Calculated properties

amorphous InGaZnO4 (cooled at 270 K/ps), O atom (neighbours Ga at 1.82 Å (which has 4 O), In at 2.14 Å (5 O), In at 2.20 Å (6 O)), defect-free, quenched sample 4, 1 eV broadening, energy scale calibrated to ZnO's measured peak | r2SCAN with half a core hole (remark: not checked against measurements; a learned potential made the glass) | peak cross-section of the O K-edge absorption (1st of 4 peaks) 0.87 Mb | peak cross-section of the O K-edge absorption (2nd of 4 peaks) 0.83 Mb | peak cross-section of the O K-edge absorption (3rd of 4 peaks) 1.01 Mb | peak cross-section of the O K-edge absorption (4th of 4 peaks) 0.46 Mb
a-InGaZnO (In:Ga:Zn = 1:1:4), O atom (neighbours Ga at 1.85 Å (which has 4 O), Zn at 2.01 Å (4 O), Zn at 2.01 Å (5 O), Zn at 2.03 Å (4 O)), quenched, defect-free, sample ID 4, 1 eV broadening applied, energy calibrant: measured ZnO peak | LAK with a full core hole on r2SCAN geometries (remark: not checked against measurements; a learned potential made the glass) | peak cross-section of the O K-edge absorption (1st of 2 peaks) 1.02 Mb | peak cross-section of the O K-edge absorption (2nd of 2 peaks) 1.05 Mb
a-InGaZnO (In:Ga:Zn = 1:2:1), O atom (neighbours Ga at 1.85 Å (which has 4 O), Zn at 1.95 Å (4 O), In at 2.09 Å (4 O); 3.35 Å from the defect) at an O vacancy (charge 0; the missing O was bonded to 1 In, 2 Ga and 1 Zn; nearest metals Ga at 1.6 Å, In at 1.6 Å, Zn at 1.9 Å, Ga at 3.2 Å and Ga at 3.2 Å), spectral broadening 1 eV, measured ZnO peak used as the energy calibration standard | LAK with a full core hole on r2SCAN geometries (remark: not checked against measurements; a learned potential made the glass; includes a lasting rearrangement of the glass) | peak cross-section of the O K-edge absorption (the only peak) 1.14 Mb
amorphous In-Ga-Zn oxide (In:Ga:Zn = 1:3:6), O atom (neighbours Ga at 1.89 Å (which has 5 O), Zn at 1.99 Å (4 O), In at 2.13 Å (6 O), In at 2.48 Å (6 O)), defect-free, quenched sample 4, 1 eV broadening, energy scale calibrated to ZnO's measured peak | LAK with a full core hole on r2SCAN geometries (remark: not checked against measurements; a learned potential made the glass) | peak cross-section of the O K-edge absorption (1st of 3 peaks) 0.88 Mb | peak cross-section of the O K-edge absorption (2nd of 3 peaks) 0.85 Mb | peak cross-section of the O K-edge absorption (3rd of 3 peaks) 0.77 Mb